Computed values

| compound | space group | case | theory | remark | result | experiment |
|---|---|---|---|---|---|---|
| Sn2SSe | R-3m | (11-20)-oriented surface, d_slab = 8.3 Å | PET-MAD-S 1.6 (machine-learned potential) | - | surface formation energy 0.12 J m⁻² | - |
| In4GaSb5 | Cm | - | DFT (r2SCAN) | - | average volume per atom 33.9 Å³/atom | - |
| WMoGeSi3 | Pm | - | DFT (PBEsol) | - | avg. distance from Mo to its 10 NNs 2.630 Å | - |
| fluorite CdF2 | - | (110)-oriented surface, d_slab = 21.0 Å | r²SCAN+D3(BJ) | - | E_vac − E_CBM 4.05 eV | CdF2 (fluorite, Fm-3m): electron affinity = 4 eV (single crystal, photoemission yield) |
| WGeSi | Cmmm | (010)-oriented surface, d_slab = 8.1 Å | DFT (r2SCAN) | doubtful: it includes the strain energy of another functional's geometry | surface formation energy 1.86 J m⁻² | - |
| alpha-SrSi2 | - | (001)-oriented surface, d_slab = 8.2 Å | DFT (r2SCAN) | - | mean distance to the closest neighbouring atom 2.596 Å; film thickness (nucleus to nucleus) 6.893 Å; shortest interatomic distance 2.309 Å | - |
| AlScO3 | P3m1 | nanosheet, layer number N = 1 | PBE+D3(BJ) | doubtful | valence band maximum below the vacuum level 8.75 eV | - |
| TiTa2Ru3 | P4/mmm | (101)-oriented surface, d_slab = 8.7 Å | DFT (PBEsol) | - | mean distance to the closest neighbouring atom 2.577 Å; film thickness (nucleus to nucleus) 7.488 Å; shortest interatomic distance 2.484 Å | - |
| Pt2Mo-type VNi2 | Immm | (100)-oriented surface, d_slab = 6.3 Å | DFT (PBE) | - | N(E) within ~0.2 eV of E_F 1.235 states/eV per atom | - |
| In2Ga2SSe3 | P3m1 | neutral Li interstitial, 32-atom host supercell | PBE+D3(BJ) | - | largest displacement of a host atom 0.102 Å | - |
| SnSi3Ge4 | Amm2 | (001) biaxial strain, ε_∥ = -2% | DFT (PBE) | - | lattice parameter along the a axis 3.979 Å; unit-cell parameter b 7.976 Å; cell parameter along the c axis 11.70 Å | - |
| Ir3Te2Se4 | Cm | - | rSCAN | - | N(E) within ~0.4 eV of E_F 0.218 states/eV per atom | - |
| AlN | - | (10-10)-oriented surface, d_slab = 16.2 Å | PBE+D3(BJ) | - | E_vac − E_CBM 2.86 eV | AlN (wurtzite, P63mc): electron affinity = 1.9 eV (298 K) |
| InAl2N3 | Cmc21 | - | DFT (r2SCAN) | - | average volume per atom 11.9 Å³/atom | - |
| Ru | Fm-3m | (111) surface, 8.7 Å film | revPBE | - | work function Φ 4.79 eV | Ru (P63/mmc): work function = 4.73 eV (contact potential difference) |
| NiAs-type NiTe | P63/mmc | under +0.5% of biaxial strain in the (0001) plane | DFT (r2SCAN) | - | N(E) within ~0.4 eV of E_F 0.611 states/eV per atom | - |
| ThCl4 | I41/amd | (110) surface, 9.0 Å film | HSEsol | - | computed minimum direct band gap 5.456 eV | - |
| MgZnCl4 | P2/m | sheet, 2 layers | HSE06@PBE | - | computed band gap 5.95 eV | - |
| ZrSnS4 | P2/m | nanosheet, 2-layer-thick film | hybrid DFT (HSE06) | - | E_vac − E_CBM 6.12 eV | - |
| CaGeSi | R3m | (11-20)-oriented surface, d_slab = 9.8 Å | PBE+D3(BJ) | - | E_vac − E_CBM 3.13 eV | - |
| PbSn2O3 | Pmmn | nanosheet, layer number N = 1 | rev-vdW-DF2 | - | mean distance to the closest neighbouring atom 2.224 Å; height difference Δz between the highest and lowest atoms 2.532 Å; lattice parameter along the a axis 4.069 Å; unit-cell parameter b 10.97 Å | - |
| CoWP | Pnma | (001)-oriented surface, d_slab = 6.7 Å | DFT (r2SCAN) | - | work function Φ 4.26 eV | - |
| AlBN2 | Cm | O substituting for N (4-fold site), 1 in 16 | LAK | - | computed maximum gap around the Fermi energy 3.309 eV; computed occupied-unoccupied gap 0.000 eV | - |
| AlGaAs2 | Cm | (010)-oriented surface, d_slab = 7.9 Å | DFT-LDA | - | computed band gap 1.52 eV | - |